Computed values

r²SCAN predicts that migration of the tantalum interstitial in cubic ZrC (space group Fm-3m) has a q_Bader(Ta) at the transition state of 1.27 e, a local magnetic moment on Ta in the transition state of 0 Bohr magnetons, a relaxation volume ΔV_rel at the transition state of 28.5 Å³, a nearest tantalum-carbon distance at the transition state of 2.00 Å and a nearest tantalum-zirconium distance at the transition state of 2.29 Å.

r²SCAN predicts that a lutetium–tantalum defect pair (Lu_Hf–Ta_Hf) in m-HfO2 (charge 0, atom: Ta with 7 O at 1.91 to 2.21 Å, part of the defect) has a net Bader charge on Ta in the ground state of 2.94 e.

r2SCAN on r2SCAN+rVV10 geometries gives a surface Ta atom (bonded to H and 10 Ta, and to Si of the adsorbate; 0.1 Å above the adsorbate-free surface's top heavy atom; Ta-Ta 2.85 to 3.37 Å, Ta-adsorbate Si 2.93 Å; one of 2 alike) beside reacted Si2H6 (split into H2Si2 (on Ta) and 4 × H (on Ta)) on bare Ta(110) surface (coverage 0.81 per nm²) (remark: other products may be lower) a net Bader charge of the tantalum atom in the ground state of 0.22 e, a final-state Bader charge of Ta, including the core-hole charge of -0.49 e and a range (max − min) of Ta 4f7/2 shifts over like atoms in the initial-state approximation of 0.11 eV.

r²SCAN gives a tantalum atom occupying a silicon lattice site (Ta_Si) in orthorhombic IrSi (space group Pnma) a QTAIM atomic charge q(Ta) of 1.74 e, a Ta site moment, m(Ta) of 0 Bohr magnetons, a V_rel of 7.8 Å³, a minimum Ta-Ir distance of 2.50 Å and a minimum Ta-Si distance of 2.85 Å.

r²SCAN predicts that a Ta atom (bonded to 2 O at 1.97 to 2.10 Å and 4 N at 2.00 to 2.16 Å; bonded to the added N; 0.6 Å outside the electrode's outer plane) at interstitial N (1.6 Å into the amorphous HfO2 from the electrode's outer plane) in a stack of a-HfO2 between two TaN(001) contacts (4.8 extra O/nm²) (remark: one small model of the interface; the stack has a lower, rebuilt form; includes a wider rearrangement of the stack) has a ground-state net Bader charge on the tantalum atom of 2.61 e.

r²SCAN predicts that vacancy-mediated migration of tantalum in hexagonal MoC (space group P-6m2) (on Mo's site, paired with a vacancy of Mo) has a q_Bader(Ta) at the transition state of 1.89 e, a local magnetic moment on Ta in the transition state of 0 Bohr magnetons, a relaxation volume ΔV_rel at the transition state of 2.5 Å³, a nearest tantalum-carbon distance at the transition state of 2.19 Å and a nearest tantalum-molybdenum distance at the transition state of 2.83 Å.